Calculated properties

When the nearest metal to an H on metal at an O vacancy holding one H (charge -1; with two electrons trapped on metals) in amorphous gallium-zinc oxide (1:5 Ga:Zn) is calculated with LAK ΔSCF on r2SCAN geometries (remark: not checked against measurements; a learned potential made the glass; some sites may ionize in a larger cell; most sites are probably less stable than at charge +1), the 1σ spread of the Ga 2p core-level binding-energy shift over 4 sites where that atom is Ga is 0.36 eV.
When the transition state of the gas-phase protolysis Ru(CH3)Cp(CO)2 + HI → Ru(CH3)I(CO)2 + CpH (singlet path) is calculated with ωB97X-D3(BJ), the interatomic distance R(H-C) of the incipient bond is 1.26 Å and the Mayer bond order of the forming H-C bond is 0.54.
We ran r2SCAN+rVV10 on the band of the bend of OH bonded to Mo (mixed with the torsion of OH bonded to Mo; one mode per cell) at the reacting site after the step O-MoO2Cl* + H2O → O-MoO2(OH)* + HCl (earlier: MoO2Cl2 binds at O-H and loses Cl as HCl) on amorphous InGaZnO4 with 6.9 OH per nm² (1.2 nm² cell) (remark: not checked against measurements; one small patch, and a learned potential made the glass; the product may have lower forms) and found that its surface-normal component of the infrared intensity per cell is 13 km/mol.
When Mg incorporated on the Pb sublattice (MgPb) in rock-salt lead selenide [Fm-3m, No. 225] (with the pure elements as reservoirs) is calculated with rev-vdW-DF2 with HSE06 band edges (remark: not checked against measurements), the formation energy for E_F in the middle of the band gap is -1.20 eV and the energetically most favorable charge state, Fermi level halfway between VBM and CBM is 0.00 e.
When 2H-WSe2 (space group P63/mmc) doped with 2.0×10²¹ cm⁻³ vanadium occupying 12.5% of the tungsten sites (bulk layered crystal, periodic array of neutral dopants, at the undoped r2SCAN+rVV10 lattice, no spin-orbit coupling) is calculated with LAK on r2SCAN+rVV10 geometries (remark: not checked against measurements), the change in VBM energy due to doping, with the host atom cores as reference is 0.219 eV, the band-unfolding weight of the VBM state is 87 %, the V-projected weight of the valence-band edge is 24 %, the valence band edge spin splitting (minority minus majority) is 0.251 eV, the CBM energy of the doped crystal relative to the pristine CBM, after alignment at the host cores is 0.077 eV and the spectral weight retained by the conduction band edge is 97 %.
When the band of the Hf-Cl stretch of Cl bonded to Hf (mixed with the torsion of OH bonded to Si; one mode per cell) at the reacting site after the step O-HfCl3* + O → O-HfOCl2* + Cl (earlier: HfCl4 binds at O-H and loses Cl as HCl) on hydroxylated α-cristobalite SiO2(101) (single silanols, 4.9 OH/nm²) (1.6 nm² cell) is calculated with r2SCAN+rVV10 (remark: such values missed their lab check in r2SCAN+rVV10; the product may have lower forms; less sure, as it couples to atoms that were held), the harmonic vibrational frequency is 364 cm⁻¹ and the harmonic frequency with H replaced by D is 366 cm⁻¹.
We ran HISS on W incorporated on the Hf sublattice (WHf) in ferroelectric orthorhombic hafnium oxide (net spin 0 μB at charge +2 and 1 μB at charge +1) (remark: such values missed their lab check) and found that its E_em for electron capture at q = +2 (vertical, if radiative) is 2.55 eV, its E_opt (vertical), electron photoionization to the conduction band from charge +1 is 4.68 eV, its E_em^vert (h⁺ capture, initial q = +1) is 2.29 eV and its vertical optical transition energy for hole ionization at q = +2 is 4.42 eV.
When an O atom (bonded to 3 Ga; 3.84 Å from the defect) at an O vacancy holding one H (charge +1; as H on metal; the missing O was bonded to 3 Ga; nearest metals Ga at 1.9 Å, Ga at 2.2 Å, Ga at 2.6 Å, Ga at 2.7 Å and Ga at 2.9 Å) in amorphous form of Ga2O3 is calculated with LAK on r2SCAN geometries (remark: such values missed their lab check; a learned potential made the glass), the ¹⁷O quadrupole coupling constant (C_Q) is 4.83 MHz.
We ran DD-PBE0 on HSE06 geometries on O incorporated on the P sublattice next to O incorporated on the P sublattice (OP–OP) in cubic indium phosphide [F-43m, No. 216] (charge +1, spin 1/2, about Cs symmetry, nucleus: In with 1 O at 2.43 Å and 2 P at 2.62 Å, with the most spin) (remark: this charge is never the stable one; the isotropic part lacks core polarization) and found that its Fermi contact hyperfine parameter a of ¹¹⁵In is 3911 MHz and its anisotropic ¹¹⁵In hyperfine interaction constant b (A∥ = a + 2b) is 73.3 MHz.
When gas-phase abstraction from SiCl(CH3)3 by CF3 to form SiCl(CH2)(CH3)2 and CHF3 is calculated with r2SCAN-D4//ωB97X-D3(BJ), the enthalpy change of the reaction at 298 K is -12.8 kJ mol⁻¹.
We ran r2SCAN on S at the Σ3 (112)[1-10] symmetric tilt grain boundary in bcc W (one solute atom per 0.74 nm²) (remark: not checked against measurements) and found that its segregation energy to the free surface, referenced to a substitutional solute in bulk W, without solute migration to another surface site after cleavage (negative favours segregation) is -4.51 eV.
When gaseous Fe(CO)4(PF3) (name: tetracarbonyl(trifluorophosphine)iron) is calculated with r2SCAN-D4//ωB97X-D3(BJ) (remark: not checked against measurements; the double hybrid and the other functionals disagree; the ion is at best metastable), the adiabatic EA is 1.15 eV and the vertical detachment energy (VDE) of the anion is 2.45 eV.
When γ-polytype InSe (R3m) where Br occupies 2% of the Se sites, dopant density 3.4 × 10²⁰ cm⁻³ (bulk layered crystal, periodic array of neutral dopants, site beside 3 In (in its layer's upper half, along z), at the undoped r2SCAN+rVV10 lattice, site symmetry 3m, no spin-orbit coupling) is calculated with LAK on r2SCAN+rVV10 geometries (remark: not checked against measurements; another form is close in energy, and other methods may prefer it; the sampled k-points may miss some valleys), the Fermi level position above the CBM (pristine host, same electron density, compensating jellium) is 0.607 eV.
When an O atom (bonded to 2 In and 2 Ga; 3.42 Å from the defect) at interstitial H (charge -1; as a hydroxyl; nearest metals Ga at 2.3 Å, Ga at 2.5 Å, In at 2.5 Å, Ga at 2.9 Å and In at 3.0 Å) in amorphous indium-gallium oxide (1:2 In:Ga) is calculated with r2SCAN (remark: such values missed their lab check; a learned potential made the glass; metals trap two of the electrons, and in HSE06 such forms are almost never as stable as charge +1; includes a lasting rearrangement of the glass), the ¹⁷O quadrupole coupling constant (C_Q) is 1.63 MHz and the η (EFG) is 0.21.
When the reaction Si(CH3)2(N(C(CH3)(NCH(CH3)2))(CH(CH3)2))* → Si(CH3)(N(C(CH3)(NCH(CH3)2))(CH(CH3)2))* + CH3* on Co(0001) is calculated with optB88-vdW//rev-vdW-DF2 (remark: not checked against measurements), the reaction energy with each species adsorbed separately is -0.13 eV.
When a C atom (bonded to 3 H and N; one of 4 alike) of intact adsorbed Zr(NEtMe)4 on pristine (-111) facet of m-ZrO2 (coverage 0.75 per nm²) is calculated with r2SCAN+rVV10, the shortest C–H bond length is 1.09 Å, the longest C–H bond is 1.11 Å, the bonded C–N distance is 1.44 Å and the Δz above the uppermost heavy atom of the adsorbate-free surface is 2.1 Å.